GGA-PBEsol gives TiMoPt₂Ni₂ (Cm, No. 8) a formation energy of -0.50 eV atom⁻¹.
r²SCAN predicts that a sheet of AlGaN2 has a computed band-gap energy of 3.19 eV.